First-principles data

Formula & Case & Theory & Remark & ¹¹⁵In NMR quadrupolar coupling parameter C_Q [MHz] \\
\hline
a-InGaZnO (In:Ga:Zn = 2:2:1) & In atom (bonded to 5 O at 2.05 to 2.37 Å), quenched sample no. 2, free of defects & LAK on r²SCAN geometries & such values missed their lab check, which had only other elements; a learned potential made the glass & 276 \\